First-principles data

[PET-OMAD-S (machine-learned potential)] monoclinic NbTe₂, neutral point defect V_Nb (site 1 of 2), 27-atom cell, Nb-rich: formation enthalpy = 2.61 eV
[DFT (PBE)] NbP [No. 109], neutral point defect V_Nb, 36-atom cell: avg. 1NN radial relaxation around the defect (+ outward, − inward) = -0.024 Å, largest host-atom relaxation distance = 0.063 Å